Within PBE0-D3(BJ)/SMD//B3LYP-D4, the oxidation of the silicon model compound SiH(SiH$_3$)$_2$–H at the Si–H bond with HO$_2$⁻ in water (no further explicit waters, etchant at 1 mol/L, multistep oxidation) (remark: this method missed its lab check; with so few waters the separated reactants lie too high, so the etchant seems too reactive) is found to have a complexation free energy at 25 °C (reactant complex minus separated reactants) of 24.4 kJ/mol, a Gibbs free energy of the intermediate (adduct) relative to the separated reactants at 25 °C of -7.7 kJ/mol, a Gibbs energy at 25 °C of the 2nd TS (forming bond H–O, breaking bonds Si–H and O–O) minus that of the separated reactants of 34.2 kJ/mol and a Gibbs free energy of the product complex relative to the separated reactants at 25 °C of -424.3 kJ/mol.

monolayer TaOCl$_2$ (NbOI$_2$ type) (in a form with no polar shift, on its own relaxed lattice) was studied in DFT-PBEsol (remark: not checked against measurements; it has no polar well), where its energy difference ΔE (this structure minus the polar one) equals 0.0 meV per 8-atom cell.

A $\mathrm{Ca_{Si}}$ center in ZrSi$_2$ (zirconium disilicide) (space group Cmcm) (the lowest of the inequivalent sites) was studied in DFT-r2SCAN (remark: not checked against measurements), where its solution energy of Ca relative to bulk Ca and bulk Si equals 2.07 eV.

Within r2SCAN-D4//ωB97X-D3(BJ), dissociative electron attachment to gas-phase YCl$_3$(py) yielding Cl⁻ and YCl$_2$(py) (py: pyridine) (remark: not checked against measurements) is found to have a thermochemical threshold at 0 K of 1.58 eV.

Within PW6B95-D3(BJ)//ωB97X-D3(BJ), the reactant complex of the gas-phase protolysis HfI4 + CH3CH(CH3)OH → Hf(CH3CH(CH3)O)I3 + HI (singlet) (remark: not checked against measurements) is found to have an enthalpy relative to the separated reactants at 298 K of -83.6 kJ/mol.

Within r2SCAN+rVV10, a single C atom on free-standing single-layer 1H-MoS$_2$ with a monovacancy in the upper S plane (remark: r2SCAN+rVV10 missed the one such barrier measured; bonds of the sheet break open; new bonds form within the sheet; a lower site may be missing; only between two bound sites, not for getting free) is found to have an above-to-below crossing barrier from the landing site of 4.42 eV and an E$_b$ (from below, from the landing site) of 0.83 eV.

Within r2SCAN on HSE06 geometries, the $\mathrm{F_{O}}$–$\mathrm{F_{O}}$ complex in rutile titania (space group P4$_2$/mnm) (charge 0, spin 1, about C2 symmetry, nucleus: Ti with 6 O at 1.87 to 2.03 Å, 2.87 Å from the atom with the most spin, mean of 2 alike) (remark: not checked against measurements) is found to have a quadrupole coupling constant eQV_zz/h for titanium-47 of 22.7 MHz.

Within r2SCAN+rVV10, an α-In$_2$Se$_3$-type monolayer of GaInS$_3$ (S-Ga-S-In-S from the bottom) (relaxed from a polar start, fourfold metal below and sixfold above) (remark: not checked against measurements) is found to have a VBM at Γ relative to the vacuum level above of -7.210 eV and a conduction band minimum at Γ relative to the top vacuum level of -5.860 eV.

Within DFT-r2SCAN, interstitial P in HfN (space group Fm-3m) (most stable site, P takes a site of N and pushes that atom out, P next to 1 N, host N displaced off the lattice sites) is found to have a partial charge on phosphorus from Bader analysis of -0.90 e and a volume of the P atom's Bader basin of 14.9 Å³.

Within BEEF-vdW on rev-vdW-DF2 geometries, an ordered monolayer of the sulfonic acid C6H6O3S (R-SO3H → RSO3* + H*, R = phenyl, H* on a surface anion) on bare tetragonal SrTiO3(001), SrO-ended (remark: this kind of calculation missed its lab check; at one density or more, includes a rearrangement of the surface) is found to have a grafting density giving the lowest per-molecule energy (of 2.2, 3.3 and 4.95) of 2.20 molecules/nm².

The reaction CH(CH3)2* → H* + C3H6(g) (β-hydride elimination; the group's β H atom goes to a surface Ge atom that is two bonds from its site) at the two atoms of one dimer (Ge-CH(CH3)2 and Ge-H) on otherwise clean Ge(001)-2×1 (2.56 nm² cell) was studied in RPBE//r2SCAN+rVV10 (remark: not checked against measurements), where its energy of reaction to the separated products equals 1.13 eV, its ΔE$_r$ to the adsorbed product state, prior to desorption equals 1.11 eV and its E$_{des}$ (product) equals 0.01 eV.

A $\mathrm{C_{Se}}$ center in rhombohedral bismuth triselenide (space group R-3m) (on the 6c site with 3 Bi neighbours at a mean 2.85 Å) was studied in DFT-HSE06 (remark: spin-orbit coupling matters here, and is left out; may be too deep; a charge may not be stable; this method missed its lab check), where its (2−/−) defect level above the top of the valence band equals 0.61 eV and its (2−/−) defect level below the bottom of the conduction band equals 0.23 eV.

Within r2SCAN+rVV10//rev-vdW-DF2, the reaction 7 Al(CH3CH(CH2)CH3)3(g) + 2 Ni(CH2CHCH2)Cp(g) → Ni2Al3(s) + 2 Al(CH3CH(CH2)CH3)2(CH2CHCH2)(g) + 2 AlCp(g) + 17 CH3C(CH2)CH3(g) + 17/2 H2(g) (remark: this method missed its lab check, putting depositions too far uphill) is found to have an electronic energy change of the reaction, ΔE of 10.96 eV, a thermodynamic driving force as ΔG of reaction at 200 °C, each gas at 1 bar of -5.84 eV, a thermodynamic driving force as ΔG of reaction at 300 °C, each gas at 1 bar of -8.83 eV and a thermodynamic driving force as ΔG of reaction at 400 °C, each gas at 1 bar of -11.82 eV.

SiH$_3$Cl(ads) → SiH$_3$(ads) + Cl(ads) on iPr-amd-precovered (1.3 nm⁻²) Co/Si-terminated CoSi(100) (1.56 nm² cell, iPr-amd: N,N'-diisopropylacetamidinate) was studied in r2SCAN+rVV10//rev-vdW-DF2 (remark: the same calculation in rev-vdW-DF2 missed its lab check on clean surfaces' barriers; it may split as it lands; the barrier may be too high, as the path starts above the reactants' lowest state; the slab's lower magnetic state isn't used), where its E$_a$ from the adsorbed reactant equals 0.59 eV.

An O atom (bonded to 1 Ga and 2 Zn; 2.77 Å from the defect) at an O vacancy (charge 0; the missing O was bonded to 1 In, 1 Ga and 1 Zn; nearest metals Ga at 1.7 Å, Zn at 1.7 Å, In at 2.9 Å, Ga at 3.1 Å and Ga at 3.2 Å) in amorphous In-Ga-Zn oxide (In:Ga:Zn = 1:2:1) was studied in LAK on r2SCAN geometries (remark: such values missed their lab check; a learned potential made the glass; includes a lasting rearrangement of the glass), where its ¹⁷O quadrupole coupling constant (C_Q) equals 4.25 MHz.

Within PBEsol ΔSCF on r2SCAN+rVV10 geometries, a C atom (bonded to H and 2 C; C-C 1.39 Å) of intact adsorbed pyridine on bare GaN(10-10) (coverage 1.01 per nm²) (remark: its lab check passed, but had no case like this; less sure, as electrons probably drifted into a level that the hole pulls down) is found to have a C 1s BE (vs. E$_{vac}$ of the adsorbate-free surface, one-point calibration to experiment) of 291.25 eV.

The recoil ejection of HfF from the surface of reconstructed bare m-HfO$_2$ (001), with O swapped for 2 F at 0.9 nm⁻² (kick along the outward normal to the group HfF as a whole with ligands that it shared with its neighbours, which has 6 Hf-O and 1 F-Hf bonds to the surface and whose Hf lies 1.42 Å below the highest atom, 1.06 nm² cell at 0 K) was studied in DFT-r2SCAN (remark: on a coarse k-mesh that may miss the band edges), where its calculated VBM–CBM gap of the slab before the recoil kick equals 4.29 eV.

the gas-phase dissociation SbH2(NHtBu) → SbH2 + NHtBu was studied in CCSD(T)//ωB97X-D3(BJ) (remark: not checked against measurements), where its BDE at 0 K equals 2.36 eV.

Within DFT-PBEsol, the band of the torsion of OH bonded to Ga (the 2nd highest in wavenumber of 3 such; one mode per cell) at the reacting site after the step O-H* + MoO2Cl2 → O-MoO2Cl* + HCl on saturated GaAs(110) with one Ga–OH bond per topmost Ga and one As–H bond per topmost As (1.4 nm² cell) (remark: the product may have lower forms) is found to have an ω$_{harm}$ of 515 cm^-1.

Within DFT-r2SCAN, an O atom (bonded to 3 In and 1 Zn; to 4 In and 1 Zn without the defect; 3.09 Å from the defect) at interstitial H (charge -1; as H on metal; nearest metals In at 2.0 Å, In at 2.1 Å, In at 2.8 Å, In at 3.0 Å and Zn at 3.0 Å) in amorphous In-Zn oxide (In:Zn = 2:1) (remark: not checked against measurements; a learned potential made the glass; usually not the lowest form at this charge; includes a lasting rearrangement of the glass; without the cell's charged background, about 0.2 eV higher per unit of positive charge; with the core hole its sign may differ) is found to have an initial-state ΔBE(O 1s) vs. the O mean in the defect-free film of 0.17 eV and a change in the atom's initial-state O 1s binding energy on introducing the defect of 0.08 eV.

a single Hf adatom at a close-packed step of Nb(110) was studied in transition-state theory on r2SCAN+rVV10 with PBEsol's prefactor (remark: this method missed its lab check on barriers; the slab's magnetism may be an artefact; the prefactor is assumed, and may be tenfold off), where its exchange-mediated step-descent rate per path, 25 °C equals 9100 s⁻¹, its exchange-mediated step-descent rate per path, 100 °C equals 380000 s⁻¹, its exchange-mediated step-descent rate per path, 250 °C equals 2.6e+07 s⁻¹ and its exchange-mediated step-descent rate per path, 400 °C equals 2.8e+08 s⁻¹.

Within DD-r2SCAN, a $\mathrm{Au_{Al}}$ center in α-aluminium oxide (space group R-3c) (net spin 2 μB at charge 0 and 1 μB at charge -1) (remark: such values missed their lab check) is found to have a Franck–Condon relaxation energy in charge state 0 after a vertical transition from charge state -1 of 1.46 eV, a Huang–Rhys factor in charge state 0, starting from the geometry of charge state -1 of 34, an effective phonon energy ħΩ in charge state 0, along the 0/-1 configuration coordinate of 35 meV, a Franck–Condon relaxation energy in charge state -1 after a vertical transition from charge state 0 of 1.54 eV, a Huang–Rhys factor in charge state -1, starting from the geometry of charge state 0 of 38 and an effective phonon energy ħΩ in charge state -1, along the 0/-1 configuration coordinate of 33 meV.

Within r2SCAN on PBEsol geometries, Ni substituting for Ta at a ⟨100⟩ edge dislocation in Ta (tantalum metal) (space group Im-3m) (Burgers vector ⟨100⟩, line along ⟨011⟩, glide plane (011), one defect per 9.3 Å of line) (remark: this method missed its lab check) is found to have a defect–dislocation binding energy, positive for attraction of 1.84 eV.

Within RPBE//rev-vdW-DF2, Rh(EtCp)(chd) adsorbed on Rh(211) precovered with 1.1 (EtCp) per nm² (1.78 nm² cell, chd: 1,3-cyclohexadiene) (remark: the same calculation in rev-vdW-DF2 missed its lab check on clean surfaces; an adsorbate's ring lies on the surface, and has nearly left its metal) is found to have an energy of adsorption (negative = exothermic) of 0.16 eV and a change in adsorption energy relative to the clean surface (positive = weaker binding) of 0.61 eV.

diffusion of the O interstitial or interstitialcy along the Σ7 (21-30) twin boundary in WC-type TaN was studied in DFT-r2SCAN (remark: not checked against measurements), where its segregation energy referenced to the identical defect in bulk TaN (negative values favor segregation) equals -4.00 eV.

Within DFT-HSE06, an As dangling bond (backed by two Ga and one In) with added OH near the interface of Al2O3 on In0.5Ga0.5As(110) (0.6 Å into the In0.5Ga0.5As from interface 1, the upper (110) face of In0.5Ga0.5As against Al2O3) (remark: one site in one model; the defect moves or rebonds away from this site; the site was built around H, so may be tight; a lower structure may be missing; the passivant also bonds to other atoms; a nearby site is lower; a lower state of another sort isn't counted; not checked against measurements) is found to have an E$_B$ vs. free OH radical, positive if bound, constant charge 0 of 2.98 eV.

layered hexagonal GaN alloyed with Cr (25% of the cation sublattice), flat layers imposed (stress-free, one quasi-random Ga36Cr12N48 cell) was studied in r2SCAN+rVV10 (remark: an electronic state is unsure), where its mean q$_B$(Ga) equals 1.71 e, its mean q$_B$(Cr) equals 1.59 e and its mean q$_B$(N) equals -1.68 e.

Within DFT-r2SCAN, an In atom (bonded to 4 O and 1 H; to 5 O without the defect; 1.88 Å from the defect) at an O vacancy holding one H (charge -1; as H on metal; the missing O was bonded to 3 In and 1 Zn; nearest metals Zn at 1.7 Å, In at 1.9 Å, In at 2.7 Å, Zn at 3.1 Å and In at 3.2 Å) in amorphous multicomponent oxide with In, Ga and Zn cations in a mole ratio of 5:1:6 (remark: not checked against measurements; a learned potential made the glass; metals trap two of the electrons, and in HSE06 such forms are almost never as stable as charge +1; without the cell's charged background, about 0.2 eV higher per unit of positive charge; with the core hole its sign may differ) is found to have an initial-state ΔBE(In 1s) vs. the In mean in the defect-free film of 0.00 eV and a change in the atom's initial-state In 1s binding energy on introducing the defect of 0.04 eV.

S migration by the vacancy mechanism in rutile SnO2 (space group P42/mnm) (path: the lowest for long-range travel along one line, on O's site, paired with a vacancy of O, charge +2) was studied in DFT-r2SCAN (remark: a rival form or path lies close; not checked against measurements), where its lowest principal value of the elastic dipole difference, saddle point minus orientation-averaged ground state (positive = expansive) equals -16.1 eV, its intermediate principal value of the saddle-point elastic dipole tensor relative to the orientation-averaged ground state (positive = expansive) equals 5.1 eV and its max. principal value of the migration dipole tensor, transition state minus orientational average of the ground state (> 0 for expansion) equals 13.0 eV.

An As atom (bonded to 2 Ga at 2.52 to 2.57 Å and 1 As at 2.53 Å; 0.0 Å from the defect's centre; 0.7 Å into the GaAs from the interface) at an As dangling bond (backed by two Ga and one As) (charge -1; 0.7 Å into the GaAs from the interface) in a stack of Al$_2$O$_3$ on the As-terminated GaAs(001) surface was studied in r2SCAN ΔSCF on HSE06 geometries (remark: atoms' shifts narrowly missed their lab check; one small model of the interface), where its shift in the arsenic 3d core-electron binding energy from its mean inside the pristine GaAs equals -0.05 eV.

tetragonal (P42/nmc) HfO2 with S on 3.12% of the anion sites (stress-free, Hf32O62S2 cell) was studied in DFT-PBEsol (remark: the same calculation in r2SCAN+rVV10 missed its lab check; the tetragonal cell is distorted, and is tetragonal only on average), where its direction-averaged clamped-strain static permittivity equals 30.5, its smallest principal component of the clamped static dielectric tensor equals 24.9, its middle principal static relative permittivity at fixed strain equals 30.8 and its highest principal static relative permittivity at constant strain equals 35.7.

Within ωB97X-D3(BJ), the gas-phase oxidative addition NbCp(CO)3 + CH3OH → NbH(CH3O)Cp(CO)3 is found to have an O–H distance in the product (broken bond) of 2.46 Å, a Mayer's bond order for the ruptured oxygen-hydrogen bond in the reaction product of 0.00, a new Nb–O bond length in the product of 2.01 Å, a Mayer bond order between the newly bonded Nb and O atoms in the product of 0.77, a new Nb–H bond length in the product of 1.79 Å and a Mayer bond order between the newly bonded Nb and H atoms in the product of 0.91.